Simulation summary

| Formula | Space group | Case | Method | Near-Fermi-level density of states (DOS, window half-width ≈ 0.4 eV) [states/eV per atom] |
|---|---|---|---|---|
| VMgO<sub>3</sub> | R-3 | nonmagnetic calculation | r²SCAN-L | 0.811 |
| ordered Zr<sub>0.2</sub>Ti<sub>0.8</sub>Se<sub>2</sub> | P-3m1 | lattice fixed to that of ZrTi<sub>4</sub>S<sub>10</sub> | r2SCAN meta-GGA | 0.283 |